crystal	symmetry	system	functional	remark	result
Cd₅S₂Se₃	Cm	neutral Va_Se center (site 1 of 3), 30-atom supercell, elemental reference states	LDA	-	ΔEf 2.54 eV
NbCo₃ intermetallic	-	film with its surfaces parallel to the (0001) planes, about 14 Å thick, with copper in place of the outermost cobalt	HSEsol	doubtful	work function 4.92 eV
copper niobium oxide (Cu₃Nb₂O₈)	P1̄	Ce_Nb center, 1-in-4 replacement	optPBE-vdW	not the ground state; doubtful: it includes the strain energy of another functional's geometry	substitution energy E_sub -0.18 eV
AgCuAl₃ intermetallic	P3̄m1	In_Ag center, 1-in-8 replacement	HSE06	-	substitution energy E_sub 1.59 eV
nickel silver selenide (NiAgSe₃)	C2/m	(010) surface plane, 17.3 Å thick film	r2SCAN	-	mean density of states in a window of roughly ±0.2 eV centred on EF 0.578 states/eV per atom
BiY₄As₂Se	P2/m	neutral Va_Y center (next to 3 As, 2 Bi and 1 Se), 32-atom supercell, elemental reference states	r2SCAN	-	ΔEf 3.43 eV
Ge₄S₂SeTe	P2₁/m	(010) surface plane, 9.8 Å thick film	HSE06	-	ionisation energy 4.84 eV
GaAlTeSe₄	I4̄	-	LDA	doubtful: it includes the strain energy of another functional's geometry	energy relative to the composition-weighted average of Al₂TeSe₄ and Ga₂TeSe₄ in their I4/m forms 1.364 meV per atom